Simulation summary

Calculations on a C atom (in a molecule with no bond to the surface; bonded to H and 2 N; C-N 1.33 Å) of intact adsorbed 1,2,4-triazole on amorphous SiO2 bearing 4.1 OH groups per square nanometer (0.69 nm⁻² coverage) with HSE06 ΔSCF on r²SCAN+rVV10 geometries (remark: not checked against measurements; one small patch, and a learned potential made the glass; the surface is metastable, as it has a lower form) yield a core-level C 1s binding-energy shift (relative to C bonded to H and 2 N in gaseous triazole, 1.32 and 1.34 Å from its heavy neighbours) of 0.12 eV.

Calculations on Mg incorporated on the Si sublattice adjacent to C incorporated on the N sublattice in β-Si3N4 [P6_3/m] (charge -1, on the N site with 3 Si at 1.73 Å, atom: C with 1 N at 1.67 Å, 2 Si at 1.82 to 1.83 Å and 1 Mg at 2.10 Å, part of the defect) with r²SCAN ΔSCF (remark: such values missed their lab check) yield a core-level C 1s binding-energy shift (relative to C on Si's site at charge 0) of -6.79 eV, an initial-state part of the C 1s shift (relative to C on Si's site at charge 0) of -6.55 eV and a final-state (screening) part of the C 1s shift (relative to C on Si's site at charge 0) of -0.24 eV.